With r2SCAN, we obtain for SrVN₂ in P4/nmm, #129 (under 20 GPa pressure) a length of lattice vector a of 3.697 angstrom, a c-axis lattice parameter of 7.163 angstrom, a ρ_calc of 5.650 g/cm³, an avg. NN distance r_NN of 1.967 angstrom and a ⟨d⟩ from the V site to its 5 NNs of 1.903 angstrom.